DFT results

Task: estimate the PBEsol ΔSCF on r2SCAN+rVV10 geometries result for a Si atom (bonded to N and 3 C) of intact adsorbed SiMe3(NMe2) on bare RuAl(110) (coverage 1.00 per nm²) (remark: its lab check passed, but had no case like this; the hole is probably overscreened in this small cell).
Answer: Si 2p3/2 BE (vs. E_F, one-point calibration to experiment) 101.07 eV

Q: What does HSE give for a substitutional aluminum dopant in cubic diamond (C) (charge +1, spin 1, about C3v symmetry, nucleus: C with 4 C at 1.53 to 1.55 Å, 2.35 Å from the atom with the most spin, mean of 9 alike) (remark: probably depends on the cell's size)?
A: The ¹³C hyperfine tensor eigenvalue with the smallest absolute value is 3.27 MHz, the ¹³C hyperfine tensor eigenvalue with the second-largest absolute value is 3.52 MHz, the ¹³C hyperfine tensor eigenvalue with the largest absolute value is 10.9 MHz and the part of the ¹³C hyperfine constant a_iso due to core-electron spin polarization is -2.71 MHz.

Q: What does HSE06-D3(BJ)//r2SCAN+rVV10 with a ωB97M-V cluster correction give for the etch step (*O)3SiCl + HCl(g) + H2O(g) → (*O)2SiCl2 + *OH + H2O(g) (HCl breaking the Si-O back bond, with H2O as the proton's relay) on amorphous SiO2 with a surface OH concentration of 4.1 × 10¹⁴ cm⁻² (at the Si that starts bonded to O at 1.60, O at 1.62, O at 1.64 and Cl at 2.04 Å, whose 1.64 Å bond breaks, 1.45 nm² cell) (remark: r2SCAN+rVV10 missed its lab check on barriers; one patch of a glass that a learned potential made; one site of one small amorphous model; the reference surface relaxed to a lower form; the surface is metastable, as it has a lower form)?
A: The ΔE‡ relative to the adsorbed reactants is 1.19 eV, the E(TS) − E(separated reactants) is 0.25 eV and the ΔE‡_rev (adsorbed products → TS) is 1.84 eV.

Task: estimate the LAK on r2SCAN geometries result for an O atom (bonded to 1 Ga and 3 Zn; 2.84 Å from the defect) at an O vacancy (charge 0; the missing O was bonded to 1 In, 1 Ga and 2 Zn; nearest metals Zn at 1.6 Å, Ga at 1.8 Å, Zn at 1.8 Å, In at 2.9 Å and Zn at 3.4 Å) in amorphous phase of In-Ga-Zn-O with 2:1:2 cation stoichiometry (remark: such values missed their lab check; a learned potential made the glass).
Answer: ¹⁷O quadrupolar coupling constant C_Q -2.81 MHz

Q: What does PBE0-D3(BJ)//ωB97X-D3(BJ) give for the ionizing collision of an electron with a free GaH2Cl molecule producing GaH2 + Cl⁺ + 2e (remark: not checked against measurements)?
A: The thermodynamic energy threshold E_thr at 0 K is 17.48 eV.

Task: estimate the r2SCAN+rVV10 result for Si-doped tetragonal ZrO2 (P42/nmc) with 6.25% of the cation sites substituted (clamped to the polar phase's (001) plane at +2% biaxial strain, in its own lowest orientation, one quasi-random Zr30Si2O64 cell) (remark: the tetragonal cell is distorted, and is tetragonal only on average).
Answer: V/N_cation 34.79 Å³ and mean biaxial stress (tension positive) 6.1 GPa

Q: What does scalar-relativistic r2SCAN give for a two-atom system of uncharged Ne and Ru in free space (lowest electronic state found)?
A: The highest occupied one-electron energy level at an internuclear separation of 1.1 Å is -4.43 eV, the highest occupied one-electron energy level at an internuclear separation of 1.2 Å is -4.41 eV, the highest occupied one-electron energy level at an internuclear separation of 1.3 Å is -4.38 eV, the highest occupied one-electron energy level at an internuclear separation of 1.4 Å is -3.89 eV, the highest occupied one-electron energy level at an internuclear separation of 1.5 Å is -3.98 eV and the highest occupied one-electron energy level at an internuclear separation of 1.6 Å is -3.88 eV.

Task: estimate the harmonic transition-state theory on r2SCAN+rVV10//rev-vdW-DF2 result for the elementary step Al(CH3CH(CH2)CH3)Cl* → Cl* + Al(CH3CH(CH2)CH3)* on the Al/Ir termination of IrAl(110) (remark: the same calculation in rev-vdW-DF2 missed its lab check on barriers).
Answer: base-10 logarithm of the forward reaction rate constant in s⁻¹ at 200 °C 10.6, base-10 logarithm of the forward reaction rate constant in s⁻¹ at 300 °C 10.9, base-10 logarithm of the forward reaction rate constant in s⁻¹ at 400 °C 11.2 and log10 of the backward rate constant in site⁻¹ s⁻¹ at 300 °C and unit coverages 11.2

Q: What does r²SCAN give for the 42 Zn atoms in amorphous phase of In-Ga-Zn-O with 1:3:6 cation stoichiometry (defect-free, quenched sample 4) (remark: not checked against measurements; a learned potential made the glass)?
A: The initial-state ΔBE(Zn 1s), avg. of the 33 atoms bonded to 4 O vs. avg. of all Zn is 0.02 eV and the initial-state ΔBE(Zn 1s), avg. of the 7 atoms bonded to 5 O vs. avg. of all Zn is -0.11 eV.

Task: estimate the r²SCAN result for Bi_N at the (0001) extrinsic stacking fault in GaN (P63mc) (charge 0) (remark: not checked against measurements).
Answer: ΔE_seg (site adjacent to the fault plane, nearest position, negative = segregation favored) -0.088 eV, E_seg at the most stable site near the fault, negative for binding -0.130 eV and Δγ per 1% of sites (dilute random solution estimate) -3.6 mJ/m²

Task: estimate the DFT-LDA result for HfO2, polar orthorhombic phase (Pca21) ((011) film at +3% biaxial strain, single domain, axis 1 the long one and 3 along the polarization as counted from fluorite) (remark: not checked against measurements).
Answer: C44 90 GPa, C55 73 GPa and C66 122 GPa

Q: What does harmonic transition-state theory on r2SCAN+rVV10//rev-vdW-DF2 give for the reaction Zn(C2H5)* + RuF5* → Zn(C2H5)F* + RuF4* on Ru(0001) (remark: the same calculation in rev-vdW-DF2 missed its lab check on barriers; further bonds break past the saddle)?
A: The log10 of the forward reaction rate per site in s⁻¹ at unit coverages and 200 °C is 12.3, the log10 of the forward reaction rate per site in s⁻¹ at unit coverages and 300 °C is 12.3, the log10 of the forward reaction rate per site in s⁻¹ at unit coverages and 400 °C is 12.3 and the log10 of the backward rate constant in site⁻¹ s⁻¹ at 300 °C and unit coverages is 8.2.

Task: estimate the RPBE//r2SCAN+rVV10 result for the reaction Cu* + TiF4(g) → [1 Ti in Cu's place, with 3 F adsorbed]* + CuF(g) at a top Cu atom (originally bonded to 1 O) on clean (111) surface of Cu2O (1.24 nm² cell) (remark: not checked against measurements; a state may be metastable; its electronic state is in doubt; the new atom lies far from the old one's site).
Answer: conversion reaction energy 1.48 eV

Q: What does BEEF-vdW on rev-vdW-DF2 geometries give for an ordered monolayer of the alcohol C12H26O (R-OH → RO* + ½ H2, R = dodecyl) on bare Cu(111) surface (5.21 molecules per nm², 2 per cell) (remark: this kind of calculation missed its lab check; such changes were mostly too negative)?
A: The overlayer-induced change in work function ΔW is -1.42 eV.

Q: What does PBEsol (partly with r2SCAN force constants) + T-matrix and Boltzmann transport give for a substitutional boron impurity at the antimony site in GaSb (charge -2, no free-carrier scattering, 1e20 defects/cm³) (remark: the same calculation in r2SCAN missed its lab check on dopants that give free carriers; the defect's scattering is probably a little low; the host's gap nearly or wholly closes in this functional)?
A: The lattice thermal conductivity κ_L at 300 K including only the force-constant perturbation of the defect is 22.2 W/(m K).

Q: What does ωB97M-V//ωB97X-D3(BJ) give for CoCl(NH2)⁻(g) → CoCl(g) + NH2⁻(g) (remark: not checked against measurements)?
A: The D(0 K) is 4.34 eV.

Task: estimate the HSE06 (relaxed in HSE06) result for O interstitial in amorphous Ga-Zn-O (Ga:Zn = 1:5) (at a site where it rests at charge 0 as a peroxide ion, with O bonded to Zn at 1.93 Å, Zn at 2.08 Å, and O bonded to Zn at 1.94 Å, Zn at 1.98 Å) (remark: a learned potential made the glass; not checked against measurements, and a related check on crystals missed; one site in one model; a lower form of another sort isn't counted).
Answer: E_CBM - E(1-/0) 0.52 eV and E(1-/0) - E_VBM 2.00 eV

Task: estimate the rev-vdW-DF2 result for the reaction TiF* → Ti* + F* on Si/Ti-terminated C54-TiSi2(131) (axes a < b < c) (remark: this method puts whole depositions too far uphill).
Answer: reaction energy with each species adsorbed separately 0.51 eV

Q: What does r2SCAN+rVV10 give for AlN (wurtzite), Zn content 16.7% and Hf content 16.7% of cation sites ((0001) film at -3% biaxial strain, one quasi-random Al32Zn8Hf8N48 cell)?
A: The mean basal-plane Born effective charge of Al (⊥ c) is 2.63 e, the average Born effective charge of Al, ∥ c is 2.73 e, the mean basal-plane Born effective charge of Zn (⊥ c) is 1.75 e, the average Born effective charge of Zn, ∥ c is 1.93 e, the mean basal-plane Born effective charge of Hf (⊥ c) is 3.69 e and the average Born effective charge of Hf, ∥ c is 3.92 e.

Q: What does RPBE give for diffusion of the Al self-interstitial along the coincidence interface of RhAl(110) with O-terminated α-quartz SiO2(0001) (matched at 10:6 surface cells, rotated by 0°, SiO2 strained by 0.9% and -1.1%) (remark: the same calculation in r2SCAN missed its lab check; an idealized interface; may depend on the cell's width)?
A: The energy barrier to migration along [001] is 1.67 eV, the energy barrier to migration along [1-10] is 2.01 eV, the migration barrier along the easiest direction, referenced to bulk is 1.49 eV and the migration barrier in the easiest direction minus the bulk's, plus the segregation energy is -7.67 eV.

Task: estimate the rev-vdW-DF2 result for Ti(C2H4)I3* on γ-TiAl(110) with Al termination (remark: some starts fell apart, so it may be short-lived).
Answer: shortest Ti–Al bond length between adsorbate and surface 2.70 angstrom, shortest bond from adsorbate Ti to surface Ti 2.77 angstrom, shortest C–Al bond length between adsorbate and surface 2.05 angstrom, shortest I–Al bond length between adsorbate and surface 2.71 angstrom, d(Ti–C) in the adsorbate 2.39 angstrom and intra-adsorbate C–C bond length 1.53 angstrom

Q: What does r2SCAN-D4//ωB97X-D3(BJ) give for the gas-phase dissociative electron attachment e⁻ + HfH3(SH) → HfH3⁻ + SH (remark: not checked against measurements; a ground state's spin is unsure)?
A: The thermodynamic energy threshold E_thr at 0 K is 3.68 eV.

Q: What does r2SCAN with HSE06 band edges give for a substitutional cerium impurity at the gallium site in β-Ga2O3 (C2/m) (on the 4i site with 6 O neighbours at a mean 2.00 Å) (remark: a further charge may be stable; not checked against measurements)?
A: The most positive thermodynamically stable charge state is 1 e and the lowest thermodynamically stable charge state is 0.00 e.

Task: estimate the HISS result for intact In–O bond near the amorphous Al2O3/amorphous InGaZnO4 interface (2.0 Å into the amorphous InGaZnO4 from interface 1, total charge 0, reaction: among the atoms of In-O + HF, a step that breaks In-O, In-O, In-O, In-O, Zn-O, O-Al and O-H and forms In-O, In-O, In-F, In-O, O-Al, O-Al and O-H) (remark: one path at one site in one model; a more direct path may be much lower; may include a change elsewhere in the stack; not checked against measurements).
Answer: E_TS relative to neutral site + HF(g) 0.10 eV

Q: What does GGA-PBEsol give for a coherent epitaxial W layer on clean TiN(100) (remark: the same calculation in r2SCAN+rVV10 missed its lab check on wetting)?
A: The film growth energy per atom for ML 1 with unstrained bulk metal as the reference (negative sign = wetting) is 2.07 eV, the layer 2 addition energy per atom, relative to the equilibrium bulk metal is -0.08 eV, the layer 3 addition energy per atom, relative to the equilibrium bulk metal is 0.33 eV, the change in surface energy on adding the first monolayer, relative to the bulk metal is 3.72 J/m^2 and the cohesive energy per atom of the first monolayer on the substrate, including film–substrate bonding, vs. free atoms (positive = bound) is 7.07 eV.

Task: estimate the r2SCAN+rVV10 result for Cl2 on the clean rutile TiO2(110) surface (coverage 0.87 per nm², intact).
Answer: surface deformation energy 0.04 eV, E(adsorbate in adsorbed geometry) − E(relaxed free adsorbate) 0.00 eV, interaction energy between the deformed adsorbate and the deformed surface -0.62 eV, nonlocal vdW term of the adsorption energy -0.26 eV, ΔZPVE upon adsorption 0.02 eV and largest harmonic wavenumber of the adsorbed species 543 cm⁻¹

Q: What does rev-vdW-DF2//r2SCAN+rVV10 give for the reaction Hf(hfac)4* + 4 H* (on O) → Hf vacancy holding 4 H + Hf(hfac)4(g) at a top Hf atom (originally bonded to 6 O) on pristine monoclinic HfO2(-111) (1.31 nm² cell) (remark: not checked against measurements; a state may be metastable; crowded by its periodic images)?
A: The energy change on desorption of the etch product is 2.32 eV.

Task: estimate the HSE result for interstitial Tc in diamond cubic Si (Fd-3m) (in its lowest form at each charge).
Answer: change in defect formation energy at -1.5% volumetric strain under hydrostatic deformation, charge state 0 11 meV, change in defect formation energy at +1.5% volumetric strain under hydrostatic deformation, charge state 0 -9 meV, change in defect formation energy at -2% biaxial strain in the (001) plane, most favorable orientation, charge state 0 -20 meV, change in defect formation energy at +2% biaxial strain in the (001) plane, most favorable orientation, charge state 0 -43 meV, formation energy at -1% strain under [110] uniaxial stress relative to the unstrained crystal, charge state 0, energetically most favourable orientation -5 meV and formation energy at +1% strain under [110] uniaxial stress relative to the unstrained crystal, charge state 0, energetically most favourable orientation -12 meV

Task: estimate the r²SCAN result for the nitrogen-containing Σ = 5 (001) twist boundary in face-centred cubic Rh (1.38 solute atoms per nm²) (remark: this method missed its lab check).
Answer: most negative segregation energy among the sites, from the most stable site in bulk Rh (negative = attractive) -0.83 eV

Task: estimate the harmonic transition-state theory on rev-vdW-DF2 result for the reaction Mo(NH2)I* → Mo(HI)(NH)* on Mo/N-terminated β-Mo2N(001) (remark: this method missed its lab check on barriers; the program warned about an electronic state; a lower path, on which other bonds change too, may exist; the barrier may be too low, as DFT didn't follow the whole path).
Answer: base-10 logarithm of the forward reaction rate constant in s⁻¹ at 200 °C -19.9, base-10 logarithm of the forward reaction rate constant in s⁻¹ at 300 °C -14.1 and base-10 logarithm of the forward reaction rate constant in s⁻¹ at 400 °C -10.0

Q: What does PBE0-D3(BJ)//ωB97X-D3(BJ) give for the gas-phase dissociation Hf(NMe2)(OH)3 → Hf(NMe2)(OH)2 + OH (remark: not checked against measurements)?
A: The bond strength (BDE, 0 K) is 5.45 eV.

Q: What does GGA-PBEsol give for Ge-doped rutile TiO2 (1 Ge replacing Ti in 8 formula units) ((110) film at -2% biaxial strain, space group C2/m, the ideal rutile cell's axes a ≤ b, single domain at 0 K and fixed strain) (remark: the same calculation in r2SCAN+rVV10 missed its lab check; for one orientation of the dopants; undoped rutile TiO2 comes out much too soft)?
A: The smallest principal value of the zero-frequency dielectric tensor is 46.7, the principal static dielectric constant ε_2 (ε_1 ≤ ε_2 ≤ ε_3) is 61.4 and the maximum static dielectric eigenvalue ε_max is 70.0.